Computed values

According to PBEsol, rhombohedral ordered Mg₀.₃₇₅Cd₀.₁₂₅Zn₀.₅O (R3̄m, No. 166) has an alloy formation enthalpy from the R3̄m parent compounds MgZnO₂ and CdZnO₂ of 35.61 meV atom⁻¹. According to PBEsol, MgCd3Zn4O8 (R-3m) has an alloy formation enthalpy from the R3̄m parent compounds MgZnO₂ and CdZnO₂ of 29.80 meV atom⁻¹.